Relaxed structures from a DFT study of an N vacancy near the interface of SiO2 on the polar faces of Al0.25Ga0.75N

They can include metastable forms and reference structures, such as a clean host or a free molecule. Learned potentials proposed many of the starting structures, and made any amorphous part.

A periodic cell (Al20Ga59H6N74O73Si33, charge -3), relaxed in r2SCAN:
265
Lattice="11.4786 0 0 -0.4415 11.4701 0 0.8757 -0.6175 24.9292" pbc="T T T"
N 2.269 8.874 0.405
N 8.473 7.213 0.481
N 4.603 11.081 0.543
N 9.374 4.178 0.636
N 5.406 7.959 0.642
N 6.223 4.924 0.687
N 3.273 5.747 0.656
N 0.132 6.466 0.656
N 1.845 0.432 0.823
N 7.209 1.92 0.814
N 0.998 3.407 0.796
N 10.733 9.592 0.813
N 7.762 10.349 0.796
N 10.355 1.156 0.897
N 4.109 2.727 0.903
Ga 8.009 5.431 1.234
Ga 1.893 7.056 1.232
Ga 10.275 7.739 1.22
Ga 4.069 9.323 1.198
Ga 6.766 0.108 1.333
Ga 3.716 0.873 1.276
Ga 11.126 4.718 1.31
Al 4.995 6.198 1.337
Ga 7.193 8.546 1.3
Al 1.026 10.094 1.284
Al 0.574 1.673 1.45
Ga 8.989 2.413 1.387
Ga 5.897 3.192 1.446
Ga 2.749 4.005 1.369
Al 9.458 10.879 1.419
N 3.701 0.891 3.224
N 11.134 4.709 3.24
N 8.009 5.474 3.199
N 4.977 6.244 3.224
N 1.938 7.042 3.199
N 10.247 7.746 3.176
N 7.124 8.514 3.228
N 4.071 9.253 3.175
N 1.073 10.021 3.179
N 6.736 0.114 3.263
N 0.61 1.66 3.299
N 8.95 2.423 3.315
N 5.907 3.237 3.338
N 2.757 4.042 3.279
N 9.405 10.82 3.277
Al 5.384 8.015 3.847
Ga 1.954 0.366 3.917
Ga 10.305 1.144 3.925
Ga 4.097 2.708 3.864
Ga 1.002 3.457 3.929
Ga 9.361 4.228 3.91
Al 6.29 5.002 3.89
Al 3.226 5.776 3.871
Ga 0.133 6.499 3.855
Ga 8.484 7.247 3.872
Al 2.347 8.785 3.86
Ga 10.749 9.531 3.852
Ga 7.618 10.307 3.915
Ga 4.525 11.062 3.921
Ga 7.178 1.894 3.951
N 4.102 2.788 5.735
N 5.365 8.046 5.74
N 1.968 0.373 5.845
N 10.296 1.127 5.838
N 0.959 3.458 5.844
N 9.405 4.223 5.841
N 6.303 5.012 5.768
N 3.189 5.797 5.754
N 0.146 6.456 5.805
N 8.481 7.263 5.803
N 2.359 8.749 5.756
N 10.726 9.531 5.773
N 4.534 11.034 5.849
N 7.151 1.849 5.874
N 7.561 10.337 5.851
Ga 5.859 3.224 6.448
Ga 2.751 3.996 6.415
Al 11.147 4.699 6.446
Al 1.886 7.003 6.404
Ga 10.264 7.752 6.437
Al 4.08 9.282 6.434
Ga 1.026 10.052 6.444
Ga 9.379 10.798 6.438
Al 6.668 0.102 6.49
Ga 0.616 1.614 6.487
Ga 8.947 2.399 6.452
Ga 8.044 5.478 6.503
Ga 4.963 6.262 6.482
Ga 7.126 8.521 6.472
Ga 3.747 1.03 6.667
N 2.77 3.92 8.347
N 11.133 4.636 8.319
N 1.879 6.923 8.278
N 4.122 9.211 8.323
N 0.926 9.936 8.349
N 9.332 10.769 8.349
N 6.56 0.08 8.379
N 0.635 1.529 8.404
N 8.927 2.357 8.359
N 5.859 3.255 8.395
N 7.989 5.422 8.44
N 10.202 7.706 8.352
N 7.079 8.465 8.414
N 5.006 6.223 8.46
Al 4.101 2.653 8.788
Ga 0.083 6.446 8.932
Ga 10.284 1.077 8.975
Ga 7.136 1.871 8.996
Ga 1.003 3.344 9.011
Ga 9.365 4.141 9.022
Ga 3.21 5.683 9.044
Ga 2.305 8.725 8.975
Ga 7.54 10.284 8.979
Al 6.278 4.95 9.131
Ga 8.456 7.216 9.084
Al 5.366 7.983 9.116
Ga 10.662 9.483 9.059
Al 4.376 10.938 9.063
Ga 2.002 0.139 9.164
N 4.045 2.567 10.662
N 11.592 6.471 10.845
N 2.364 8.629 10.843
N 10.203 1.109 10.883
N 7.193 1.866 10.923
N 0.942 3.3 10.942
N 9.379 4.076 10.941
N 7.564 10.279 10.886
N 3.145 5.658 11.036
N 8.448 7.174 11.01
N 10.593 9.491 10.955
N 4.492 10.899 10.987
N 1.726 0.293 11.121
Ga 3.548 0.763 11.111
N 6.256 4.884 11.09
N 5.355 7.987 11.062
Al 1.834 6.966 11.251
Ga 9.331 10.787 11.428
Ga 6.672 0.087 11.518
Ga 5.754 3.019 11.528
Ga 11.168 4.67 11.488
Al 0.457 1.549 11.561
Al 8.922 2.338 11.563
Ga 2.725 3.784 11.593
Ga 7.17 8.505 11.64
Ga 8.111 5.375 11.689
Ga 10.244 7.734 11.686
Al 3.934 9.172 11.652
Ga 4.926 6.189 11.794
Ga 0.855 9.978 12.206
O 5.317 2.204 13.12
H 2.858 3.619 13.11
O 11.592 1.266 13.232
O 11.411 5.112 13.238
H 10.336 7.712 13.207
O 6.875 -0.109 13.291
O 9.097 2.143 13.288
O 3.348 8.971 13.287
O 8.712 5.282 13.416
O 7.54 8.907 13.405
O 4.971 6.195 13.654
O 9.047 11.077 13.754
Si 10.175 1.156 13.968
Si 7.493 10.399 13.997
Si 10.126 5.241 14.183
Si 5.382 2.38 14.701
Si 3.259 9.139 14.876
O 6.472 3.571 14.989
Si 4.347 6.301 15.13
O 4.244 10.379 15.147
O 3.869 2.702 15.212
O 10.255 4.007 15.235
O 10.193 6.529 15.221
O 3.109 5.224 15.258
O 10.573 1.471 15.524
O 3.731 7.741 15.506
O 6.951 10.428 15.54
O 5.882 1.157 15.644
O 1.267 3.197 15.675
Si 2.796 3.734 15.815
O 1.882 9.422 15.752
Si 5.482 11.04 15.912
Si 11.168 2.928 15.982
O 7.964 5.478 16.121
Si 7.312 3.98 16.289
O 5.392 6.163 16.403
Si 9.109 6.623 16.391
O 8.7 8.203 16.601
O 10.94 9.667 16.714
O 8.359 2.87 16.827
Si 1.021 9.373 17.112
O 3.092 3.799 17.396
Si 9.501 9.363 17.411
O 6.259 4.053 17.541
O 5.183 10.673 17.458
O 10.842 3.039 17.591
O 8.6 10.686 17.734
Si 5.822 5.578 17.852
O 9.683 6.208 17.859
O 1.095 7.955 17.958
Si 9.315 2.898 18.142
O 1.54 10.539 18.16
O 7.112 6.204 18.674
Si 3.231 4.62 18.75
O 4.54 5.58 18.831
O 1.95 5.583 18.94
O 9.908 8.858 18.907
Si 5.531 -0.373 18.994
O 9.166 1.535 18.988
Si 8.651 5.733 19.016
Si 8.587 0.037 19.081
O 4.57 0.932 19.149
O 8.85 4.121 19.124
Si 1.496 7.091 19.282
O 7.019 0.097 19.382
Si 1.765 -0.373 19.672
O 3.399 3.449 19.837
O 4.584 9.782 19.833
O 2.14 1.185 19.889
O 2.745 7.846 19.982
Si 3.61 1.872 20.07
O 11.271 10.858 20.097
Si 10.062 9.805 20.216
O 9.098 6.441 20.396
O 11.754 6.857 20.355
O 8.755 10.725 20.373
Si 3.369 9.151 20.706
O 2.225 10.294 20.747
Si 10.368 7.114 21.136
O 10.258 8.712 21.368
O 4.311 1.908 21.52
O 5.776 -0.241 22.075
O 3.67 8.711 22.249
Si 5.238 1.171 22.59
O 10.225 6.493 22.665
O 6.187 8.655 23.102
O 5.343 4.205 23.177
O 11.498 4.252 23.243
O 1.563 7.335 23.19
O 10.185 1.926 23.333
O 6.44 1.958 23.343
O 8.776 4.107 23.306
O 2.75 4.754 23.271
O 1.539 0.91 23.44
O 7.435 6.288 23.363
O 8.193 -0.537 23.515
O 4.708 6.629 23.477
Si 2.681 8.422 23.526
O 8.761 8.367 23.503
Ga 6.009 10.382 23.514
Ga 1.17 5.595 23.642
O 1.966 9.896 23.603
O 10.328 10.39 23.573
O 4.118 0.66 23.721
Ga 7.014 3.746 23.69
Si 8.985 6.79 23.68
Si 10.198 3.471 23.754
Si 4.201 5.107 23.792
Si 6.169 7.261 23.799
Ga 11.278 0.624 23.861
Si 2.691 -0.034 24.002
Si 8.858 9.892 23.961
H 8.06 1.262 24.719
H 1.884 2.761 24.701
H 11.56 9.068 24.722
H 5.077 2.154 24.821

A periodic cell (Al20Ga59H6N74O73Si33, charge -3), relaxed in r2SCAN:
265
Lattice="11.4786 0 0 -0.4415 11.4701 0 0.8757 -0.6175 24.9292" pbc="T T T"
N 2.261 8.873 0.409
N 8.462 7.213 0.485
N 4.588 11.083 0.547
N 9.362 4.178 0.639
N 5.393 7.96 0.648
N 6.211 4.924 0.691
N 3.263 5.748 0.66
N 0.121 6.469 0.659
N 1.835 0.436 0.822
N 7.194 1.917 0.821
N 0.987 3.411 0.794
N 10.717 9.593 0.813
N 7.746 10.352 0.801
N 10.339 1.156 0.897
N 4.096 2.725 0.903
Ga 7.997 5.43 1.239
Ga 1.883 7.056 1.238
Ga 10.263 7.739 1.224
Ga 4.058 9.326 1.208
Ga 6.747 0.108 1.346
Ga 3.705 0.873 1.285
Ga 11.115 4.719 1.312
Al 4.984 6.198 1.343
Ga 7.181 8.546 1.303
Al 1.013 10.093 1.277
Al 0.559 1.677 1.444
Ga 8.973 2.414 1.39
Ga 5.882 3.192 1.45
Ga 2.739 4.005 1.373
Al 9.443 10.88 1.423
N 3.684 0.891 3.229
N 11.123 4.709 3.242
N 7.996 5.472 3.203
N 4.965 6.242 3.23
N 1.927 7.039 3.205
N 10.233 7.743 3.181
N 7.113 8.511 3.23
N 4.059 9.257 3.187
N 1.057 10.013 3.173
N 6.712 0.11 3.276
N 0.59 1.666 3.293
N 8.932 2.422 3.317
N 5.892 3.235 3.341
N 2.748 4.041 3.283
N 9.388 10.819 3.282
Ga 1.929 0.363 3.894
Ga 10.288 1.146 3.925
Ga 4.084 2.706 3.877
Ga 0.995 3.46 3.93
Ga 9.349 4.226 3.913
Al 6.278 4.998 3.898
Al 3.217 5.772 3.882
Ga 0.121 6.496 3.858
Ga 8.468 7.244 3.876
Al 5.373 8.014 3.852
Al 2.336 8.783 3.863
Ga 10.733 9.528 3.851
Ga 7.597 10.304 3.921
Ga 7.16 1.893 3.959
Ga 4.5 11.067 3.954
N 4.088 2.782 5.747
N 5.359 8.045 5.738
N 1.913 0.362 5.81
N 10.274 1.126 5.839
N 0.955 3.461 5.844
N 9.396 4.22 5.843
N 6.293 5.004 5.774
N 3.18 5.793 5.765
N 0.134 6.451 5.81
N 8.467 7.256 5.809
N 2.343 8.746 5.761
N 10.704 9.522 5.778
N 7.132 1.844 5.878
N 7.535 10.332 5.856
N 4.489 11.05 5.889
Al 1.876 6.996 6.407
Ga 10.248 7.737 6.429
Ga 1.008 10.046 6.417
Ga 9.35 10.798 6.428
Al 6.638 0.1 6.514
Ga 0.593 1.629 6.468
Ga 8.923 2.399 6.454
Ga 5.841 3.215 6.464
Ga 2.749 3.991 6.45
Al 11.139 4.691 6.453
Ga 8.033 5.469 6.509
Ga 4.958 6.261 6.495
Ga 7.111 8.514 6.486
Al 4.077 9.274 6.459
Ga 3.642 1.049 6.686
N 11.135 4.628 8.325
N 1.854 6.932 8.286
N 4.125 9.077 8.325
N 9.317 10.763 8.347
N 6.568 0.077 8.387
N 0.668 1.523 8.382
N 8.931 2.354 8.357
N 5.841 3.224 8.403
N 2.77 3.946 8.379
N 7.994 5.413 8.448
N 10.198 7.709 8.357
N 7.08 8.451 8.433
N 0.952 10.008 8.352
N 5.024 6.191 8.462
Ga 10.294 1.081 8.946
Al 4.072 2.657 8.873
Ga 0.073 6.429 8.929
Ga 2.325 8.721 8.893
Al 2.045 0.241 8.986
Ga 7.129 1.844 9.012
Ga 9.37 4.129 9.03
Ga 10.644 9.492 8.963
Ga 7.498 10.285 8.986
Ga 1.028 3.349 9.063
Al 6.278 4.922 9.128
Ga 3.224 5.688 9.076
Ga 8.447 7.205 9.096
Al 5.371 7.946 9.138
Ga 4.179 10.963 9.162
N 4.075 2.413 10.686
N 1.805 0.316 10.848
N 10.226 1.082 10.847
N 11.578 6.459 10.847
N 2.259 8.69 10.85
N 7.229 1.845 10.93
N 9.374 4.071 10.947
N 10.649 9.494 10.946
N 7.586 10.251 10.899
N 0.92 3.258 10.974
N 3.169 5.761 11.018
N 8.464 7.183 11.036
N 6.263 4.881 11.079
N 5.325 7.985 11.098
N 4.465 10.877 11.148
Al 1.82 6.939 11.227
Ga 0.967 10.02 11.237
Ga 9.326 10.798 11.419
Ga 6.661 0.077 11.536
Al 0.496 1.497 11.498
Al 8.953 2.317 11.548
Ga 5.739 3.001 11.486
Ga 11.178 4.623 11.499
Ga 3.604 0.817 11.697
Ga 8.099 5.353 11.691
Ga 10.25 7.686 11.697
Ga 7.146 8.498 11.666
Al 3.923 9.184 11.721
Ga 4.916 6.158 11.802
Ga 2.748 3.76 12.021
O 11.689 0.924 13.126
O 5.483 2.228 13.126
H 3.229 0.765 13.191
O 11.385 5.147 13.235
H 10.484 7.858 13.204
O 6.978 -0.068 13.304
O 9.293 2.109 13.251
O 3.038 9.035 13.271
O 8.698 5.291 13.424
O 7.528 8.892 13.43
O 5.029 6.263 13.662
O 9.099 11.008 13.785
Si 10.301 1.053 13.928
Si 7.523 10.385 14.021
Si 10.11 5.239 14.192
Si 5.421 2.398 14.695
Si 3.22 9.171 14.867
O 6.498 3.589 15.02
O 4.306 10.343 15.03
Si 4.377 6.339 15.123
O 3.904 2.743 15.174
O 10.258 4.006 15.244
O 3.139 5.269 15.241
O 10.188 6.541 15.214
O 10.717 1.46 15.453
O 3.73 7.777 15.461
O 5.871 1.155 15.643
O 1.294 3.246 15.645
O 6.96 10.427 15.559
Si 2.831 3.771 15.772
O 1.888 9.487 15.786
Si 5.477 11.036 15.879
Si 11.208 2.936 15.958
O 7.981 5.49 16.145
Si 7.329 3.991 16.315
O 5.402 6.212 16.418
Si 9.119 6.641 16.398
O 8.707 8.221 16.602
O 10.944 9.678 16.705
O 8.373 2.868 16.834
Si 1.016 9.401 17.141
O 3.114 3.834 17.362
Si 9.508 9.38 17.41
O 5.096 10.66 17.413
O 10.864 3.003 17.568
O 6.273 4.079 17.561
O 8.618 10.71 17.719
Si 5.832 5.606 17.86
O 9.704 6.238 17.865
O 1.101 7.974 17.963
Si 9.341 2.897 18.138
O 1.509 10.565 18.195
Si 3.238 4.637 18.728
O 7.129 6.222 18.682
O 4.545 5.601 18.834
O 1.953 5.597 18.929
O 9.923 8.886 18.907
Si 5.499 -0.37 18.95
O 9.165 1.544 18.998
Si 8.67 5.745 19.015
Si 8.576 0.048 19.063
O 4.548 0.94 19.125
O 8.889 4.135 19.108
O 6.998 0.094 19.304
Si 1.498 7.102 19.286
Si 1.744 -0.352 19.711
O 3.395 3.457 19.808
O 4.565 9.8 19.821
O 2.133 1.201 19.922
O 2.745 7.857 19.986
Si 3.609 1.886 20.061
O 11.249 10.887 20.141
Si 10.045 9.823 20.226
O 9.107 6.445 20.401
O 11.755 6.873 20.359
O 8.722 10.725 20.359
Si 3.362 9.165 20.71
O 2.211 10.3 20.767
Si 10.369 7.125 21.144
O 10.24 8.722 21.371
O 4.331 1.926 21.5
O 5.771 -0.237 22.074
O 3.668 8.72 22.251
Si 5.234 1.178 22.583
O 10.223 6.504 22.672
O 6.177 8.658 23.11
O 5.334 4.208 23.18
O 11.488 4.257 23.246
O 1.563 7.336 23.188
O 10.174 1.931 23.332
O 6.435 1.961 23.343
O 8.767 4.114 23.308
O 2.74 4.754 23.275
O 1.524 0.907 23.44
O 7.425 6.292 23.367
O 8.181 -0.534 23.517
O 4.697 6.632 23.481
Si 2.679 8.422 23.528
O 8.75 8.369 23.509
Ga 5.996 10.386 23.518
Ga 1.163 5.597 23.647
O 1.961 9.896 23.609
O 10.312 10.391 23.575
O 4.102 0.671 23.705
Ga 7.005 3.749 23.694
Si 8.975 6.792 23.685
Si 10.188 3.475 23.756
Si 4.191 5.109 23.796
Si 6.158 7.263 23.805
Ga 11.263 0.625 23.862
Si 2.682 -0.03 24
Si 8.843 9.895 23.967
H 8.043 1.256 24.726
H 1.875 2.771 24.699
H 11.54 9.068 24.722
H 5.062 2.15 24.821

A periodic cell (Al20Ga59H6N74O73Si33, charge +3), relaxed in HSE06:
265
Lattice="11.4786 0 0 -0.4415 11.4701 0 0.8757 -0.6175 24.9292" pbc="T T T"
N 8.499 7.174 0.492
N 2.315 8.824 0.465
N 4.631 11.061 0.628
N 9.41 4.155 0.703
N 3.303 5.716 0.734
N 0.167 6.445 0.719
N 5.43 7.927 0.7
N 6.246 4.894 0.762
N 1.901 0.415 0.92
N 10.374 1.13 0.946
N 7.235 1.906 0.886
N 1.042 3.399 0.862
N 10.759 9.557 0.856
N 7.797 10.311 0.868
N 4.144 2.688 1.007
Ga 8.037 5.409 1.238
Ga 10.296 7.707 1.22
Ga 4.102 9.286 1.195
Ga 6.817 0.081 1.327
Ga 3.759 0.841 1.315
Ga 11.158 4.704 1.333
Ga 1.926 7.029 1.26
Ga 7.228 8.504 1.299
Al 1.059 10.052 1.25
Al 0.59 1.663 1.443
Ga 9.024 2.395 1.403
Ga 2.79 3.983 1.415
Al 5.027 6.173 1.374
Al 9.497 10.852 1.435
Ga 5.933 3.177 1.499
N 8.051 5.459 3.247
N 10.283 7.723 3.218
N 4.119 9.215 3.226
N 1.107 9.974 3.197
N 6.804 0.092 3.305
N 0.622 1.66 3.323
N 11.178 4.698 3.294
N 5.017 6.223 3.289
N 1.979 7.021 3.268
N 7.17 8.488 3.268
N 9.46 10.797 3.323
N 3.736 0.862 3.403
N 8.981 2.413 3.364
N 5.934 3.217 3.43
N 2.808 4.018 3.37
Ga 1.898 0.312 3.799
Ga 10.787 9.493 3.846
Ga 4.632 10.974 3.841
Ga 10.322 1.13 3.913
Ga 4.143 2.728 3.887
Ga 1.03 3.451 3.93
Ga 9.401 4.22 3.913
Al 6.343 4.995 3.906
Al 3.27 5.772 3.896
Ga 0.172 6.489 3.86
Ga 8.527 7.228 3.882
Al 5.441 7.985 3.859
Al 2.394 8.761 3.869
Ga 7.682 10.27 3.905
Ga 7.228 1.873 3.959
N 1.922 0.341 5.819
N 6.345 4.989 5.815
N 3.246 5.774 5.815
N 5.429 8.037 5.792
N 2.423 8.76 5.82
N 10.792 9.52 5.813
Ga 3.722 0.846 5.917
N 10.332 1.121 5.869
N 7.201 1.84 5.916
N 4.131 2.68 5.917
N 1.006 3.454 5.879
N 9.454 4.223 5.878
N 0.199 6.464 5.855
N 8.539 7.261 5.852
N 7.638 10.32 5.89
N 4.626 11 5.89
Ga 0.62 1.643 6.44
Ga 8.998 2.41 6.438
Ga 5.94 3.207 6.448
Ga 2.771 3.993 6.425
Al 11.193 4.714 6.443
Al 1.934 7.002 6.402
Ga 10.319 7.752 6.447
Al 4.154 9.25 6.446
Ga 1.066 10.027 6.431
Ga 9.453 10.788 6.429
Al 6.788 0.094 6.48
Ga 8.104 5.482 6.498
Ga 5.027 6.254 6.478
Ga 7.194 8.514 6.486
N 11.204 4.684 8.338
N 1.937 7.008 8.314
N 6.743 0.11 8.403
N 0.651 1.633 8.402
N 8.975 2.398 8.371
N 5.935 3.275 8.42
N 2.793 3.989 8.377
N 10.295 7.78 8.409
N 4.21 9.239 8.393
N 1.086 10.067 8.417
N 9.482 10.781 8.385
N 8.075 5.471 8.462
N 5.075 6.233 8.496
N 7.149 8.493 8.473
Ga 0.135 6.478 8.946
Ga 10.271 1.125 8.984
Ga 7.226 1.923 9.039
Al 4.234 3.12 9.014
Ga 9.438 4.181 9.011
Ga 3.259 5.784 9.031
Ga 2.402 8.764 8.968
Ga 7.742 10.266 9.011
Ga 1.03 3.431 9.062
Al 6.395 5.005 9.141
Ga 8.545 7.25 9.112
Ga 10.764 9.506 9.116
Al 5.465 7.952 9.167
Al 4.903 10.727 9.19
Ga 1.605 0.275 9.25
N 4.107 2.686 10.724
N 10.333 1.124 10.88
N 9.449 4.109 10.916
N 0.169 6.499 10.867
N 2.375 8.681 10.892
N 7.729 10.299 10.923
N 7.274 1.922 10.98
N 1.003 3.319 11
N 3.209 5.723 11.011
N 8.554 7.251 11.049
N 4.551 11.007 10.972
N 2.02 0.397 11.112
N 6.324 4.93 11.093
N 5.36 8.081 11.145
N 10.862 9.602 11.108
Al 1.878 6.948 11.247
Ga 6.859 0.127 11.545
Ga 11.194 4.694 11.538
Ga 3.863 1.006 11.563
Al 0.54 1.58 11.641
Al 9.05 2.386 11.561
Ga 5.854 3.086 11.602
Ga 9.463 10.847 11.615
Ga 2.745 3.904 11.654
Ga 8.183 5.414 11.669
Ga 7.243 8.541 11.7
Al 3.953 9.313 11.703
Ga 1.205 10.021 11.718
Ga 4.983 6.211 11.822
Ga 10.346 7.739 11.768
O 5.02 1.942 12.989
O 2.657 9.783 13.122
O 11.691 0.898 13.201
O 9.321 2.114 13.238
H 2.93 3.713 13.152
O 6.898 -0.112 13.292
O 11.402 5.167 13.26
H 10.57 7.871 13.283
O 8.724 5.229 13.359
O 7.524 8.904 13.459
O 4.967 6.009 13.623
O 9.052 11.033 13.718
Si 10.277 1.067 13.993
Si 7.47 10.386 14.065
Si 10.097 5.23 14.204
O 3.232 7.669 14.515
Si 5.161 2.249 14.639
O 6.354 3.369 14.721
Si 2.983 9.246 14.708
Si 4.094 6.338 14.948
O 4.39 9.979 14.907
O 3.689 2.709 15.1
O 10.169 3.969 15.191
O 2.954 5.205 15.197
O 10.081 6.54 15.171
O 5.547 0.971 15.513
O 10.605 1.439 15.513
O 6.886 10.47 15.571
O 1.136 3.203 15.691
Si 2.66 3.735 15.826
O 7.727 5.58 15.831
O 1.878 9.503 15.835
Si 5.331 10.886 15.87
Si 11.051 2.938 16.035
Si 7.09 4.072 16.023
O 4.974 6.594 16.312
Si 8.916 6.652 16.277
O 8.625 8.25 16.506
O 10.915 9.619 16.638
O 8.102 3.018 16.705
O 5.869 4.283 17.063
Si 0.949 9.363 17.189
Si 9.466 9.368 17.348
O 4.82 10.567 17.348
O 2.969 3.782 17.378
O 10.576 3.061 17.578
Si 5.545 5.764 17.636
O 8.612 10.724 17.608
O 9.421 6.14 17.723
O 1.07 7.907 17.923
Si 9.013 2.958 18.062
O 1.413 10.515 18.245
O 6.883 6.268 18.443
O 4.363 5.621 18.711
O 8.819 1.571 18.834
Si 3.111 4.591 18.753
O 9.869 8.895 18.844
Si 8.455 0.013 18.934
Si 8.382 5.76 18.908
Si 4.906 10.99 18.914
O 1.804 5.511 18.983
O 6.886 -0.135 19.133
O 4.492 0.878 19.15
O 8.511 4.147 19.052
Si 1.362 7.036 19.288
Si 1.667 -0.394 19.772
O 3.383 3.409 19.803
O 4.424 9.705 19.793
O 2.094 1.151 19.979
O 2.584 7.776 20.039
Si 3.57 1.836 20.094
Si 9.934 9.828 20.178
O 8.646 10.781 20.248
O 11.175 10.848 20.195
O 8.868 6.479 20.265
O 11.546 6.872 20.266
Si 3.245 9.082 20.716
O 2.12 10.236 20.82
Si 10.149 7.112 21.031
O 9.997 8.701 21.315
O 4.303 1.891 21.536
O 5.8 -0.224 22.096
O 3.634 8.666 22.248
O 10.075 6.45 22.546
Si 5.238 1.177 22.611
O 5.366 4.215 23.232
O 6.135 8.646 23.2
O 11.485 4.28 23.308
O 1.561 7.314 23.277
O 10.203 1.915 23.411
O 6.418 1.953 23.419
O 8.788 4.113 23.419
O 2.762 4.695 23.373
O 7.392 6.251 23.408
Ga 6.034 10.387 23.507
O 8.214 -0.56 23.631
O 1.563 0.876 23.574
O 4.671 6.624 23.566
O 8.719 8.322 23.595
Si 2.716 8.369 23.557
Ga 7.024 3.727 23.716
Ga 1.201 5.571 23.673
Si 8.952 6.734 23.669
O 10.349 10.335 23.657
O 4.153 0.641 23.783
Si 10.217 3.462 23.806
Si 4.213 5.083 23.849
Si 6.152 7.234 23.846
O 2.027 9.853 23.751
Ga 11.284 0.584 23.874
Si 8.876 9.843 24.021
Si 2.739 -0.06 24.073
H 8.074 1.267 24.79
H 1.944 2.767 24.767
H 11.572 9.041 24.765
H 5.13 2.092 24.92
